Computed values

[r2SCAN+rVV10] InRbBr2 (space group Pmmn): electron band mass = 0.63 m0
[r2SCAN+rVV10] C18H14Br4N2O6 (space group P-1): electron band mass = 47.00 m0
[r2SCAN+rVV10] Rb2PbUS4 (space group P2/m): electron band mass = 5.50 m0
[r2SCAN+rVV10] AcFrPo2 (space group R-3m): electron band mass = 0.47 m0
[r2SCAN+rVV10] C13H9Fe2NO6S (space group P-1): electron band mass = 12.00 m0
[r2SCAN+U] FeLaBaO4 (space group I4mm): electron band mass = 7.30 m0
[r2SCAN+rVV10] HgSrTl2Br6 (space group R3): electron band mass = 1.60 m0
[r2SCAN+rVV10] PaBi2NaS6 (space group R3): electron band mass = 14.00 m0
[r2SCAN meta-GGA] LaBTeO5 (space group Pbca): electron band mass = 2.20 m0
[r2SCAN+rVV10] Ba2N2Te (space group C2/m): electron band mass = 0.54 m0
[r2SCAN meta-GGA] Nb2Mg2AgO8 (space group P-1): electron band mass = 24.00 m0
[r2SCAN meta-GGA] Cr4InNiS8 (space group F-43m): electron band mass = 1.60 m0